We ran DD-RSH-CAM on Bi on Hf's site in HfZrO4 in Cmmm (remark: spin-orbit coupling matters here, and is left out; this method missed its lab check) and found that its transition level above valence band (+1/-1) is 2.82 eV and its transition level below conduction band (+1/-1) is 3.63 eV.
We ran rev-vdW-DF2 on the reaction Al(N(CH3)2)(CH3)* → Al(CH3)* + N(CH3)2* on W(110) (remark: this method puts whole depositions too far uphill) and found that its reaction energy (each species adsorbed separately) is -0.23 eV.
When Ru(CH3CH)(a) → Ru(a) + CH3CH(a) on the (10-15) face of ruthenium is calculated with RPBE//rev-vdW-DF2, the activation barrier from the adsorbed reactant is 0.78 eV.
We ran ωB97M-V//ωB97X-D3(BJ) on gaseous Cu(hfac)(vtms)⁺ (cation of: (hexafluoroacetylacetonato)(vinyltrimethylsilane)copper) and found that its ground-state spin multiplicity is 2.
When NO adsorbed on bare α-Al2O3(0001) (coverage 0.73 per nm², intact) is calculated with r2SCAN+rVV10, the shortest bond from adsorbate N to surface Al is 2.08 Å and the largest change in N-O bond length on adsorption is -0.001 Å.
When the ligand transfer F* + SiCl4 → Cl* + SiFCl3, which hands Cl to a top Zr atom (originally bonded to 6 F) on β-ZrF4(100) (1.54 nm² cell) is calculated with r2SCAN+rVV10, the Cl-Zr distance at the transition state (a bond that the reaction forms) is 2.65 Å, the Si-F distance at the transition state (a bond that the reaction forms) is 1.83 Å, the Si-Cl distance at the transition state (a bond that the reaction breaks) is 2.37 Å and the lower bound on the transition state's imaginary frequency is 60 cm-1.
We ran optB88-vdW//r2SCAN+rVV10 on the reaction MoCl5 → MoCl4* + Cl* at a full inhibitor layer of methanesulfonic acid (bound by MeSO3H → CH3SO3* + ½ H2; 5.9 per nm²), less one molecule per cell, on Mo(110) (clean surface) (surface cell area 1.54 nm²) (remark: not checked against measurements; a higher saddle may lie on the way; an unconfirmed saddle; the reference layer relaxed to a lower form) and found that its transition-state energy (relative to the separated reactants) is -0.45 eV.
When Ti→Al substitution (Ti in place of Al) at the Σ3 (112)[1-10] symmetric tilt GB in CsCl-structure IrAl (area per solute atom of 0.88 nm²) is calculated with RPBE (remark: not checked against measurements), the segregation energy from a substitutional site in bulk IrAl (negative if bound) (most stable site) is -0.29 eV.
When the gas-phase dissociative electron attachment e⁻ + 2-C4F6 → CF3CCCF2⁻ + F (parent molecule: hexafluoro-2-butyne) is calculated with r2SCAN-D4//ωB97X-D3(BJ) (remark: not checked against measurements), the thermochemical threshold energy at 0 K is 2.58 eV.
When the band of the rock of CH2 bonded to C and Si (the higher in wavenumber of 2 such; one mode per cell) at the reacting site after the step O-H* + Si(nPr)(OMe)3 → O-Si(nPr)(OMe)2* + MeOH on amorphous SiO2 with 4.1 OH per nm² (1.5 nm² cell) is calculated with PBEsol (remark: not checked against measurements; one small patch, and a learned potential made the glass; the product may have lower forms), the infrared intensity (per cell, field normal to the surface) is 0.2 km/mol.
We ran PBEsol ΔSCF on r2SCAN+rVV10 geometries on a surface Zr atom (bonded to 6 O, and to O of the adsorbate; 1.2 Å below the adsorbate-free surface's top heavy atom) beside reacted EtCOOH (split into C3H5O2 (on Zr) and H (on O)) on hydroxylated (-111) face of monoclinic-phase ZrO2 bearing 4.5 bridging OH groups per square nanometer (adsorbate coverage of 0.75 per nm²) (remark: its lab check passed, but had no case like this; other products may be lower; less sure for a transition metal in a compound) and found that its core-level Zr 3d5/2 binding-energy shift (relative to the substrate's own line) is 0.30 eV.
We ran r2SCAN+rVV10 on the band of the symmetric N-H stretch of weakly hydrogen-bonded NH2 bonded to Si (one mode per cell) on NH2/NH-terminated amorphous Si3N4 (4.3 NH2/nm², 4.3 NH/nm²) (1.2 nm² surface cell) (remark: not checked against measurements; one small patch, and a learned potential made the glass) and found that its infrared intensity (per cell, field normal to the surface) is 5.0 km/mol.
We ran B2GP-PLYP-D3(BJ)//ωB97X-D3(BJ) on gaseous MoCl4(OMe) (name: tetrachloro(methoxo)molybdenum) (remark: not checked against measurements) and found that its vertical ionization energy is 8.49 eV, its adiabatic ionization energy is 8.21 eV, its vertical electron affinity is 2.92 eV, its adiabatic electron affinity is 3.44 eV and its anion vertical detachment energy is 3.68 eV.
We ran scalar-relativistic r2SCAN on a free pair of neutral vanadium and zinc atoms (unrestricted formalism, lowest electronic state obtained) and found that its expectation value of S² (2 Å apart) is 8.76, its expectation value of S² (2.2 Å apart) is 8.76 and its expectation value of S² (2.4 Å apart) is 8.76.
We ran ωB97M-V//r2SCAN+rVV10 with a CCSD(T) cluster correction on the reaction H* + H* → H2(g) (recombinative desorption) at the two atoms of one dimer (Si-H and Ge-H) on Si(001) surface with a 2×1 surface unit cell and H termination (2.36 nm² supercell) (remark: not checked against measurements; other bonds change too; the surface rearranged as it relaxed) and found that its reaction energy (to the separated products) is 1.92 eV, its reaction energy (to the adsorbed products, before desorption) is 1.86 eV and its desorption energy of the gaseous product is 0.06 eV.
When (Li, Si)-codoped w-GaN with Li on 8.33% and Si on 16.7% of cation sites (zero stress, single Ga36Si8Li4N48 SQS, monodomain state) is calculated with r2SCAN+rVV10 (remark: this method missed its lab check), the piezoelectric constant d33 is 2.7 pm/V, the piezoelectric constant d31 is -1.3 pm/V, the piezoelectric constant d15 is -2.9 pm/V and the piezoelectric constant d33,f of a clamped film (along c) is 2.08 pm/V.
When the reaction MoO2Br2 → MoOBr2* + O* on clean (001) surface of C54-TiSi2 (surface cell area 1.57 nm²) is calculated with r2SCAN+rVV10 (remark: other bonds change too; the slab has a lower form), the Mo-O distance at the transition state (a bond that the reaction breaks) is 2.85 Å and the lower bound on the transition state's imaginary frequency is 141 cm-1.
We ran rev-vdW-DF2 on r2SCAN+rVV10 geometries on a single Ta atom adsorbed on a free-standing 1H-MoS2 monolayer containing one substitutional Nb at one Mo site (remark: not checked against measurements; a trap on the path costs more to leave; assumes that the spin changes freely) and found that its barrier to pass through the sheet from where it lands is 1.40 eV.
We ran r2SCAN on an O atom (bonded to 3 In and 1 Ga; 3.43 Å from the defect) at an O vacancy (charge 0; the missing O was bonded to 2 In, 1 Ga and 1 Zn; nearest metals Ga at 1.7 Å, Zn at 1.7 Å, In at 2.5 Å, In at 3.0 Å and Ga at 3.5 Å) in amorphous In-Ga-Zn oxide (In:Ga:Zn = 5:1:3) (remark: such values missed their lab check; a learned potential made the glass) and found that its quadrupole coupling C_Q of ¹⁷O is 2.30 MHz and its field-gradient asymmetry η is 0.56.
When a gain peak (mostly the wag of CH2 bonded to C and Si) in the infrared difference spectrum (after less before, reacting groups only, field normal to the surface, 20 cm-1 line width) of the step Si-H* + Si(nPr)Cl3 → Si-Si(nPr)Cl2* + HCl on (2×1)-reconstructed Si(100) surface with each dimer atom capped by a single H (1.2 nm² surface cell) is calculated with r2SCAN+rVV10 (remark: the product may have lower forms), the harmonic wavenumber is 1207 cm-1.
When the gas-phase reaction Pt(EtCp)Me3 → Pt(EtCp)Me2 + Me is calculated with ωB97M(2)//PBE0-D3(BJ) (remark: not checked against measurements), the bond dissociation enthalpy at 298 K is 230.4 kJ/mol.
We ran harmonic transition-state theory on RPBE//rev-vdW-DF2 on the bond-breaking step that turns adsorbed BBB into adsorbed B2 plus boron adatom on Al/Rh-terminated RhAl(110) (remark: the barrier may be too low, as DFT didn't follow the whole path) and found that its log10 of the forward rate constant in s⁻¹ (200 °C) is -0.4, its log10 of the forward rate constant in s⁻¹ (300 °C) is 1.9, its log10 of the forward rate constant in s⁻¹ (400 °C) is 3.6 and its log10 of the backward rate constant in s⁻¹ (300 °C, per site at unit coverages) is 7.0.
When an In atom (neighbours O at 2.07, 2.10, 2.14 and 2.14 Å; nearest metal In at 3.15 Å; 4.55 Å from the defect) at an O vacancy (charge +1; the missing O was bonded to 2 Ga and 1 Zn; nearest metals Zn at 1.8 Å, Ga at 1.8 Å, Ga at 2.8 Å, Ga at 3.7 Å and In at 3.9 Å) in a-InGaZnO4 at a low density of 5.24 g/cm³ is calculated with HSE06 on r2SCAN geometries (remark: not checked against measurements; a learned potential made the glass; this method's Ga and In couplings were 30 to 70% too small in two measured radicals; the isotropic part lacks core polarization; this form is never the stable one in HSE06), the isotropic ¹¹⁵In hyperfine coupling is 116 MHz, the principal ¹¹⁵In hyperfine value (smallest in size) is 114 MHz, the principal ¹¹⁵In hyperfine value (middle in size) is 114 MHz and the principal ¹¹⁵In hyperfine value (largest in size) is 121 MHz.
We ran HSE06 on an O vacancy near the interface of amorphous SiO2 on amorphous InGaZnO4 (model 2) (0.5 Å into the amorphous InGaZnO4 from interface 1, at a site bonded to 1 In + 1 Si + 1 Zn, Fermi level at the VBM of amorphous InGaZnO4, against O2 molecules) (remark: one site in one model; includes a wider rearrangement of the stack; not converged with the cell's size; not checked against measurements) and found that its formation energy (charge +1) is 2.25 eV and its formation energy (charge 0) is 4.76 eV.
When polar orthorhombic (Pca21) ZrO2 with Sc on 6.25% of the cation sites and compensating vacancies on 1.56% of the O sites ((001) film at -3% biaxial strain, one quasi-random Zr30Sc2O63 cell, uniform polarization reversal with the polar and spacer layers swapping roles) is calculated with r2SCAN+rVV10 (remark: this method missed its lab check; real films switch at far lower fields), the intrinsic coercive field from the path's steepest slope (forward) is 10.8 MV/cm and the intrinsic coercive field from the path's steepest slope (backward) is 8.8 MV/cm.
We ran optB88-vdW//rev-vdW-DF2 on CCCCC(ads) on NiAl(110) with Al/Ni termination (remark: the same calculation in rev-vdW-DF2 missed its lab check) and found that its formation energy (against CH4(g) and H2(g)) is 9.70 eV.
We ran RPBE on the Σ11 (113)[1-10] symmetric tilt grain boundary in rock-salt ZrN (remark: not checked against measurements) and found that its work of separation is 1.92 J/m².
We ran ωB97M-V/SMD//B3LYP-D4 on the first transition state in the aqueous oxidation of the Si-Si bond of Si(OH)3-SiH3 (a cluster model of silicon) by peracetic acid with HF (3 further explicit waters, etchant at 1 mol/L, its parts already together, multistep oxidation; at this point: Si-O forms and 2 H transfers) and found that its Si-Si Wiberg bond order (bond to the leaving group) is 0.89, its intrinsic atomic orbital charge on the central Si is 1.51 e, its intrinsic atomic orbital charge on the leaving Si is 0.29 e and its Si-O Wiberg bond order (forming bond) is 0.27.
We ran PBEsol (partly with r2SCAN force constants) + T-matrix and Boltzmann transport on a vanadium dopant on a Si site in 4H-carborundum (quasicubic silicon position in the 4H lattice, net charge -1, 2 unpaired e⁻, defect conc. 1 x 10^20 cm^-3, free-carrier scattering not included) (remark: the same calculation in r2SCAN missed its lab check on dopants that give free carriers; the defect's scattering is probably a little low; leaves out scattering by the defect's spin or reorientation; from a small supercell, whose images affect the defect strongly; sensitive to a small gap between the defect's levels) and found that its lattice thermal conductivity at 300 K (perpendicular to c) is 207 W/(m K) and its lattice thermal conductivity at 300 K (along c) is 179 W/(m K).
When a Ta dopant on a Sn site in tetragonal rutile tin(IV) oxide (charge state +1, free-carrier scattering neglected, directionally averaged) is calculated with PBEsol (partly with r2SCAN force constants) + T-matrix and Boltzmann transport (remark: the same calculation in r2SCAN missed its lab check on dopants that give free carriers; the defect's scattering is probably a little low), the threshold defect concentration (lowering the lattice thermal conductivity at 300 K by 10%) is 3.7e+19 cm⁻³ and the threshold defect concentration (lowering the lattice thermal conductivity at 300 K by 50%) is 6.3e+20 cm⁻³.
When ZrCl4 adsorbed on TiN(111), with a full layer of O in the places of the next N, and H on one O in three (coverage 1.08 per nm², intact) is calculated with r2SCAN+rVV10 (remark: an idealized termination), the shortest bond from adsorbate Zr to surface O is 2.04 Å, the shortest hydrogen bond (O-H···Cl, from the surface's H to the acceptor) is 2.06 Å and the largest change in Zr-Cl bond length on adsorption is 0.125 Å.
When the reaction Cu(acac)2* → Cu(acac)* + acac* on Al-terminated θ-CuAl2(001) precovered with 10.9 O per nm² (1.83 nm² cell, acac: acetylacetonate) is calculated with r2SCAN+rVV10//rev-vdW-DF2 (remark: the same calculation in rev-vdW-DF2 missed its lab check on clean surfaces' barriers; the surface itself rearranges; the layer rearranges into a lower form than its reference; an adsorbed state may be short-lived; it may split as it lands; the layer has a lower arrangement that the search missed; counts from the reactant's rearranged layer; the top may be too high, as its layer is in a higher form than the reactant's; only an estimate, as no saddle converged; further bonds break past the saddle), the activation barrier from the adsorbed reactant is 0.19 eV.